Calculated properties

Mo3Si (space group Pm-3n), Ga on Si's site by r²SCAN (remark: not checked against measurements) -> defect formation energy of dissolved Ga, chemical potentials fixed by bulk Ga and bulk Si 0.52 eV